Calculated properties

formula; symmetry; case; theory; remark; result
Ir₂MoV; P4/mmm; -; r²SCAN; -; "Ir quadrupolar coupling constant CQ (absolute value) 101 MHz; highest Ir NQR frequency 53.4 MHz"
FeAl2S4; Fd-3m; -; HSE06; -; computed electronic band gap 2.3 eV
Co₆Ge₆Li; P6/mmm; -; r²SCAN; -; "hull distance 18 meV/atom; DOS(EF) 0.36 per eV per atom; bare Sommerfeld coefficient 10.9 mJ/(mol K²)"
Al₄CO₄ (aluminum tetraoxycarbide); Cmc2₁; vanadium replacing Al, site 4a: 0 0.4 0.08; r²SCAN with HSE06 band edges; -; "zero-phonon line for hole capture in charge state 0 2.60 eV; lattice reorganization energy λ (h⁺ capture, initial q = 0) 0.85 eV; average vibrational quantum for hole capture by a center of charge 0 92 meV; lower bound on the HR factor for hole capture at charge 0 9.2; classical nonradiative hole-trapping barrier (defect charge 0 before capture) 0.91 eV; peak emission energy Eem for hole capture at charge 0 (if radiative) 1.75 eV"
AuIn₅Y; P4/mmm; 197Au Mössbauer spectroscopy; r²SCAN; -; "quadrupole splitting (QS) at the Au site 0.32 mm/s; EFG tensor eigenvalue Vzz for Au 2.99 ×10²¹ V/m²; EFG asymmetry parameter η at the Au site 0.00"
AsBO₃Sr₃; P6₃/mmc; positive charge carriers (holes); r²SCAN+SOC; -; maximum S²σ/τ at 900 K 47 ×10¹⁰ W/(m K² s)
β-germanium nitride; -; N interstitial (Nᵢ); r²SCAN with HSE06 band edges; further charges may be stable; trap depth Ec − Et (3−/−) 0.69 eV
KLiHg2F8; P-1; -; r²SCAN; -; "EFG tensor eigenvalue Vzz for Hg 23.7 ×10²¹ V/m²; EFG asymmetry parameter η at the Hg site 0.32; Hg quadrupolar coupling constant CQ (absolute value) 222 MHz; highest Hg NQR frequency 113 MHz"
monolayer MoTe₂ stacked on monolayer ZnPS₃; -; -; r²SCAN+rVV10; -; interface dipole potential step 0.065 eV
La₆P₄Si; Cmcm; -; r²SCAN+rVV10; -; maximum ρλ over the transport axes 980 ×10⁻¹⁶ Ω m²
AgBSe₂; I-42d; n-type conduction; HSE06+SOC; -; "S at carrier concentration 1e+18 cm⁻³ and T = 900 K -547 μV/K; S at carrier concentration 1e+19 cm⁻³ and T = 900 K -352 μV/K; S at carrier concentration 1e+20 cm⁻³ and T = 900 K -181 μV/K; S at carrier concentration 1e+21 cm⁻³ and T = 900 K -109 μV/K"
scheelite-type ScVO4; I41/a; Mo on V's site, in the growth that favours it most; r²SCAN with HSE06 band edges; -; ΔHf (EF = E_VBM + Eg/2) -0.73 eV
norsethite barium magnesium carbonate; R-3c; vanadium replacing Mg; r²SCAN with HSE06 band edges; -; "trap level Et − Ev (2+/3+) 0.24 eV; trap depth Ec − Et (2+/3+) 6.04 eV; trap level Et − Ev (+/2+) 1.49 eV; trap depth Ec − Et (+/2+) 4.79 eV; trap level Et − Ev (0/+) 3.33 eV; trap depth Ec − Et (0/+) 2.95 eV"
CSSc₄; C2/m; -; r²SCAN; -; number of electrons per f.u. not assigned to any atom 0.32
Ir₂RuSc₄Sn; R-3m; -; r²SCAN; -; "Ir quadrupolar coupling constant CQ (absolute value) 35.6 MHz; highest Ir NQR frequency 17.8 MHz"
Mo2Co3Ir3; P-6m2; 193Ir Mössbauer spectrum; r²SCAN; -; quadrupole splitting (QS) at the Ir site 0.04 mm/s